DFT results

Task: estimate the r²SCAN result for Mo substituting for Si at the coincidence interface of tetragonal MoSi2(110) with N-terminated WC-type TaN(0001) (substituting for Si 0.3 Å from the interface plane, towards the TaN, one antisite atom per 0.71 nm², matched at 4:9 surface cells, rotated by 0.1°, TaN strained by 2.8% and 2.5%) (remark: not checked against measurements; an idealized interface, with no sites tried inside the TaN; the antisite atom relaxes over 1 Å off that site).
Answer: solute segregation energy, referenced to a substitutional site in bulk MoSi2 (negative values favour segregation) -2.61 eV

Task: estimate the rev-vdW-DF2 result for MoHCp adsorbed on Si-terminated hexagonal MoSi2(10-11).
Answer: smallest bond length between Mo of the adsorbate and Si of the surface 2.52 Å, shortest bond from adsorbate Mo to surface Mo 3.10 Å, r_max(Mo–C), adsorbate-internal bonds 2.35 Å, d_max(C-C) within the adsorbate 1.44 Å and r(Mo–H) within the adsorbate 1.70 Å

Q: What does rev-vdW-DF2 give for Br_Se in free-standing monolayer 1T-HfSe2 (remark: depends on the cell's size; not checked against measurements)?
A: The charge-neutral formation energy, solid Br and solid Se references is -0.07 eV.

Q: What does r2SCAN-D4//ωB97X-D3(BJ) give for the gas-phase ion-pair formation e⁻ + Zn(dmae) → Zn⁺ + dmae⁻ + e⁻ (dmae: 2-dimethylaminoethoxo) (remark: not checked against measurements)?
A: The thermochemical threshold at 0 K is 9.51 eV.

Q: What does DLPNO-CCSD(T)/CBS//B3LYP-D4 plus ωB97M-V/SMD solvation give for neutral Ge–Si bond hydrolysis in Ge(SiH3)(OH)2–SiH3 (SiGe cluster model) in water (associative route in pure H₂O, 3 explicit waters in addition to the reactants) (remark: this method missed its lab check; the change with temperature is unreliable; ωB97M-V's barriers for Ge and SiGe are far above those from measured etch rates)?
A: The log10 of the Eyring rate constant per bond (s⁻¹) in pure water at 80 °C is -14.4 and the log10 of the Eyring rate constant per bond (s⁻¹) in pure water at 160 °C is -11.0.

Q: What does r²SCAN give for a defect pair of phosphorus replacing silicon and a silicon vacancy in 4H-CSi (4H polytype, charge -3, on the Si site with 4 C at 1.88 to 1.89 Å and the Si site with 4 C at 1.89 to 1.90 Å, atom: C with 1 P at 1.69 Å and 2 Si at 1.81 Å, 1.7 Å from the defect)?
A: The ground-state Bader charge of C is -2.45 e and the Δq_Bader(C) relative to the pristine bulk is 0.28 e.

Task: estimate the r²SCAN result for the hydrogen interstitial in AsGa (in the q = +1 charge state) (remark: rough, as an atom is too loosely held to be harmonic).
Answer: H–As stretching force constant for the nearest As atom 13.1 eV/Å², H–Ga stretching force constant for the nearest Ga atom 1.0 eV/Å², radial force constant kr between H and each of the 2nd to 4th closest neighbouring Ga atoms 0.1 eV/Å² and radial force constant kr between H and each of the 2nd to 4th closest neighbouring As atoms 0.5 eV/Å²

Q: What does HSE06+rVV10 on r2SCAN+rVV10 geometries give for single Hf atom on freestanding pristine monolayer GaSe (adsorbed state, 64-atom supercell of the sheet)?
A: The ε_HOMO relative to E_vac on the atom's side is -4.26 eV and the absolute LUMO level on the vacuum scale, atom side is -3.60 eV.